Compound & Symmetry & Theory & Result \\
\hline
Rb3BrF2 & P-3m1 & r2SCAN & D$_{calc}$ 3.76 g cm⁻³; E$_{compound}$ − E$_{competing}$ phases 49 meV per atom; cohesive energy of the solid 3.42 eV/atom \\
Li$_3$VSe$_4$ & No. 215 & r2SCAN & D$_{calc}$ 2.76 g cm⁻³; E$_{compound}$ − E$_{competing}$ phases 14 meV per atom; cohesive energy of the solid 3.55 eV/atom \\
ThTe$_2$ & No. 189 & r²SCAN+rVV10 & D$_{calc}$ 8.62 g cm⁻³; E$_{compound}$ − E$_{competing}$ phases -44 meV per atom; cohesive energy of the solid 5.21 eV/atom; density of states at the Fermi level 0.05 per eV per atom \\
Yb$_3$Ag$_{11}$ & No. 38 & r2SCAN & D$_{calc}$ 10.28 g cm⁻³; cohesive energy of the solid 2.88 eV/atom; density of states at the Fermi level 0.596 per eV per atom \\